Calculated properties

Calculations on monoclinic Ta5W3N6 (space group No. 12) with r²SCAN yield an average W-site bond length (4 nearest neighbors) of 2.142 Å.
Calculations on tetragonal Zr2Ni2GeSb (space group No. 122) with MACE-MPA-0 (machine-learned potential) (remark: without LO-TO splitting) yield a top zone-centre optical mode of 257 cm-1.
With LDA, we obtain for C8H4P2 (space group P21/c) a hole effective mass mh* harmonically averaged over directions of 1.672 m0.
Calculations on orthorhombic Nb2CoAl3 (space group No. 65) with r²SCAN yield a net magnetic moment μ of 0.3 μB/atom.